DFT results

## Sr3Se2S (Immm, #71), free holes
HSE06+SOC results
thermoelectric power (TEP) at 300 K with doping of 1e+18 per cubic centimetre: 486 uV/K
thermoelectric power (TEP) at 300 K with doping of 1e+19 per cubic centimetre: 295 uV/K
thermoelectric power (TEP) at 300 K with doping of 1e+20 per cubic centimetre: 135 uV/K
thermoelectric power (TEP) at 300 K with doping of 1e+21 per cubic centimetre: 41 uV/K

## La3SbO7 (Cmcm, #63)
DFT-r2SCAN results
remark: without LO-TO splitting
highest-frequency Γ mode without LO–TO splitting: 707 cm-1

## RhTaGe (F-43m, #216), T = 600 K
DFT-r2SCAN results
phonon frequency below which 50% of the heat is carried: 77 cm-1
phonon frequency below which 90% of the heat is carried: 162 cm-1

## calcium azide (Fddd, #70)
DFT-r2SCAN results
formation energy: -0.20 eV per atom
expt.: formation enthalpy = 3.5 kcal/mol (298 K)

## Al2Ca3P4 (C2/c, #15), CB electrons
HSE06+SOC results
maximum PF/τ at 300 K: 12 ×10¹⁰ W/(m K² s)
maximum PF/τ at 600 K: 27 ×10¹⁰ W/(m K² s)
maximum PF/τ at 900 K: 40 ×10¹⁰ W/(m K² s)

## SrTeSe2 (Pm)
r²SCAN+rVV10 and r²SCAN results
effective LO phonon energy ħω_LO: 17 meV

## Y2HfS5 (Pnma)
DFT-HSE06 results
high-frequency relative permittivity: 7.45
index of refraction: 2.73
optical birefringence: 0.038
below-bandgap Fresnel reflectance: 0.215
electronic dipole polarizability: 26.4 Å³ per formula unit

## Ga4HgSb4Te (R3m, #160)
r²SCAN+rVV10 results
remark: without LO-TO splitting
highest-frequency Γ mode without LO–TO splitting: 225 cm-1

## Sr2PN3 (Cmce, #64), T = 600 K
DFT-r2SCAN results
a-axis lattice thermal conductivity of a single 100 nm grain: 3.3 W m⁻¹ K⁻¹
grain-interior phonon thermal conductivity parallel to b at 100 nm grain size: 1.9 W m⁻¹ K⁻¹
c-axis lattice thermal conductivity of a single 100 nm grain: 2.3 W m⁻¹ K⁻¹

## IrTi3Sr4O12 (P4/m, #83)
DFT-r2SCAN results
phonon band center: 322 cm-1
TD derived from the average phonon frequency: 618 K
widest phononic band gap: 43 cm-1
zero-point vibrational energy (ZPVE): 59.9 meV/atom
cv at 298 K: 0.453 J/g·K

## Ba2CrSbO6 (Fm-3m)
r²SCAN+U results
root-mean-square displacement of Ba along one axis at 298 K: 0.066 Å
root-mean-square displacement of Cr along one axis at 298 K: 0.056 Å
root-mean-square displacement of Sb along one axis at 298 K: 0.047 Å
root-mean-square displacement of O along one axis at 298 K: 0.078 Å

## rutile zinc fluoride, CB electrons
r²SCAN+SOC results
thermoelectric power (TEP) at 900 K with doping of 1e+18 per cubic centimetre: -534 uV/K
thermoelectric power (TEP) at 900 K with doping of 1e+19 per cubic centimetre: -337 uV/K
thermoelectric power (TEP) at 900 K with doping of 1e+20 per cubic centimetre: -155 uV/K

## ZnGa2TeSe3 (P1)
r²SCAN+rVV10 and r²SCAN results
maximum longitudinal piezoelectric modulus e: 0.16 C/m2
piezoelectric coefficient d33 maximized over crystal orientation: 2.0 pC/N
highest piezoelectric d constant for shear deformation: 2.9 pC/N
unsigned hydrostatic piezo coefficient dh: 0.5 pC/N
longitudinal g_max: 22.2 mV m/N
(k_t²)_max: 0.3 %

## WSb2O6 (P21, #4)
DFT-r2SCAN results
cv at 298 K: 0.330 J/g·K

## ScCuCaTe2Se (Cmcm, #63), free holes
r²SCAN+SOC results
remark: The undoped crystal's own electrons and holes change the coefficient by 10 μV/K or more up to 10¹⁸ per cm³ at 600 K and up to 10¹⁹ at 900 K, and the second set's often at heavier doping and lower temperature too. Those values hang on the gap, and on giving electrons and holes the same relaxation time. r2SCAN usually makes a gap too narrow. HSE06 gives these bands a gap of 0.84 eV
maximum PF/τ at 300 K: 4.1 ×10¹⁰ W/(m K² s)
maximum PF/τ at 600 K: 13 ×10¹⁰ W/(m K² s)
maximum PF/τ at 900 K: 24 ×10¹⁰ W/(m K² s)

## Pr3Si2S8I (C2/c)
DFT-r2SCAN results
average vibrational frequency of the praseodymium atoms: 101 cm-1
average vibrational frequency of the silicon atoms: 403 cm-1
average vibrational frequency of the sulfur atoms: 249 cm-1
average vibrational frequency of the iodine atoms: 70 cm-1